Computed values

Calculations on YPd2Si2 [I4/mmm] with r2SCAN meta-GGA yield a D(E) averaged from about 0.2 eV below to about 0.2 eV above EF of 0.458 states/eV per atom. Calculations on hexagonal AuZn5 [P-62m, No. 189] (under 7.5 GPa pressure) with r2SCAN meta-GGA yield a relative change in volume ΔV/V0 of -5.629 %. With r2SCAN meta-GGA, we obtain for tetragonal Cu3Ge (copper germanide) [I4/mmm, No. 139] a D(E) averaged from about 0.2 eV below to about 0.2 eV above EF of 0.245 states/eV per atom, an average electron speed at the Fermi level of 8.948 10⁵ m/s, a Drude plasma energy ħω_p averaged over directions of 7.263 eV, a bare in-plane plasma frequency ωp,ab of 7.610 eV, a ħω_p,c of 6.514 eV and a (ρλ)_avg over directions of 9.280 10⁻¹⁶ Ω m². Calculations on cubic CoIr7 [Fm-3m, No. 225] with r2SCAN meta-GGA yield an average volume per atom of 14 Å³/atom. Calculations on KVBr5Cl [Imm2] with vdW-DF3-opt1 (remark: doubtful: the cell and its end members may not have kept one structure) yield an energy relative to the composition-weighted average of KVCl6 and KVBr6 in their F-43m forms of -11.49 meV/atom. Calculations on cubic BiKSr [F-43m, No. 216] with DFT-LDA (remark: without LO-TO splitting) yield a highest Γ-point phonon frequency of 128 cm^-1. With DFT-LDA, we obtain for orthorhombic Al5Bi2PSb2 [Imm2, No. 44] a conduction-band effective mass of 0.10 m0. Calculations on rhombohedral BiMgNa [R-3m, No. 166] with PET-MAD-S 1.6 (machine-learned potential) yield a min. optical phonon freq. at Γ (imag. as negative) of 41.18 cm^-1, a lattice thermal conductivity (κxx + κyy + κzz)/3 at 300 K of 3.418 W m-1 K-1, a lattice thermal conductivity perpendicular to the c axis at 300 K of 4.134 W m-1 K-1, a lattice thermal conductivity in the c direction at 300 K of 1.987 W m-1 K-1 and a Tr(κL)/3 at 300 K with zero isotopic mass variance of 3.431 W m-1 K-1. Calculations on monoclinic AgAuW10 [C2/m, No. 12] with EAM (force field) yield a min. optical phonon freq. at Γ (imag. as negative) of 78.31 cm^-1. Calculations on Ta3Mn3Ir3Al2Tl [Imm2] (-2.25% biaxial strain in the (001) plane, other dimensions held) with r2SCAN meta-GGA yield an avg. NN distance rNN of 2.574 Å, a min. Al–1NN distance of 2.576 Å and a longest Al bond length in the first coordination shell of 2.605 Å. With HSE06 hybrid DFT, we obtain for tetragonal GaHf2Sb3 [P-4m2, No. 115] (under 4.5 GPa pressure) a calculated E_gap of 0.0 eV. Calculations on rhombohedral C3Nb2TaTi [R3m, No. 160] with rev-vdW-DF2 (remark: doubtful: it includes the strain energy of another functional's geometry) yield an E_form of -0.7 eV per atom.